Calculated properties

r²SCAN ΔSCF on r²SCAN+rVV10 geometries gives a surface Si atom (bonded to H and 2 Si, and to P of the adsorbate; 1.5 Å below the adsorbate-free surface's top heavy atom) beside reacted PCl3 (split into Cl2P (on Si) and Cl (on Si)) on Si(100)-(2×1):H,OH with one of each on every dimer and all OH along the same edge of the row (coverage 0.85 per nm²) (remark: its lab check passed, but had no case like this; the surface is metastable, as it has a lower form; other products may be lower) a core-level Si 2p3/2 binding energy (from the vacuum level of the adsorbate-free surface, calibrated to one measured line) of 104.06 eV, a core-level Si 2p3/2 binding-energy shift (relative to the substrate's own line) of 0.49 eV, an initial-state part of the Si 2p3/2 shift (relative to the substrate's own line) of 0.24 eV and a final-state (screening) part of the Si 2p3/2 shift (relative to the substrate's own line) of 0.25 eV. HSE06 ΔSCF on r²SCAN+rVV10 geometries predicts that a surface Si atom (bonded to 3 N, and to C of the adsorbate; 0.3 Å below the adsorbate-free surface's top heavy atom) beside intact adsorbed hexafluoroacetylacetone (enol) on bare (0001) face of beta-Si₃N₄ (coverage 0.67 per nm²) (remark: its lab check passed, but had no case like this; the surface is metastable, as it has a lower form; at best metastable, as a reacted form is lower) has a core-level Si 2p3/2 binding energy (from the vacuum level of the adsorbate-free surface, calibrated to one measured line) of 107.49 eV and a core-level Si 2p3/2 binding-energy shift (relative to the substrate's own line) of 0.67 eV.